Simulation summary

With r²SCAN, we obtain for orthorhombic Li3MnPS in No. 24 a net spin moment of 0.00 Bohr magnetons per atom.
With GGA-PBE, we obtain for rhombohedral VN in No. 166 a net spin moment of 0.00 Bohr magnetons per atom.
With r²SCAN+rVV10, we obtain for monoclinic Li5BiS4 in No. 13 a net spin moment of 0.00 Bohr magnetons per atom.
With r²SCAN+rVV10, we obtain for trigonal RaSr2Br6 in No. 164 a net spin moment of 0.00 Bohr magnetons per atom.
With GGA-PBE, we obtain for tetragonal La2CrRhO6 in No. 87 a net spin moment of 0.30 Bohr magnetons per atom.
With r²SCAN, we obtain for tetragonal BaZn2Sn2 in No. 129 a net spin moment of 0.00 Bohr magnetons per atom.
Calculations on KCo3Ru4O12 in Im-3 with r²SCAN yield a net spin moment of 0.00 Bohr magnetons per atom.
Calculations on HgZnGeS4 in Pc with HSE yield a net spin moment of 0.00 Bohr magnetons per atom.
With GGA-PBE, we obtain for orthorhombic ScCoSi3 in No. 65 a net spin moment of 0.00 Bohr magnetons per atom.
With GGA-PBE, we obtain for calcite-type FeBO3 a net spin moment of 0.00 Bohr magnetons per atom.
Calculations on tetragonal BaYCuFeO5 in No. 99 with r²SCAN yield a net spin moment of 0.00 Bohr magnetons per atom.
With r²SCAN+rVV10, we obtain for tetragonal Th2Te5 in No. 137 a net spin moment of 0.00 Bohr magnetons per atom.
Calculations on tetragonal Sc2FeIr5B2 in No. 127 with GGA-PBE yield a net spin moment of 0.43 Bohr magnetons per atom.
Calculations on tetragonal Pa2RuSb4 in No. 115 with GGA-PBE yield a net spin moment of 0.00 Bohr magnetons per atom.
Calculations on monoclinic CsBaSrReO6 in No. 7 with r²SCAN yield a net spin moment of 0.00 Bohr magnetons per atom.
With HSE, we obtain for cubic Cs3YF6 in No. 225 a net spin moment of 0.00 Bohr magnetons per atom.
With r²SCAN, we obtain for tetragonal AgBa2AsO6 in No. 87 a net spin moment of 0.00 Bohr magnetons per atom.
With r²SCAN, we obtain for orthorhombic NaCaSb in No. 62 a net spin moment of 0.00 Bohr magnetons per atom.
With GGA-PBE, we obtain for cubic BaI2 in No. 225 a net spin moment of 0.00 Bohr magnetons per atom.
Calculations on Fe7O9F3 in P1 with r²SCAN+U yield a net spin moment of 0.26 Bohr magnetons per atom.
With r²SCAN, we obtain for rhombohedral NaTlSe2 in No. 166 a net spin moment of 0.00 Bohr magnetons per atom.
With GGA-PBE, we obtain for orthorhombic Dy3O4I in No. 63 (remark: 4f moments left out) a net spin moment of 0.00 Bohr magnetons per atom.
With r²SCAN+rVV10, we obtain for tetragonal NiMnI2 in No. 115 a net spin moment of 0.00 Bohr magnetons per atom.
Calculations on tetragonal Li5NbO5 in No. 82 with r²SCANh yield a net spin moment of 0.00 Bohr magnetons per atom.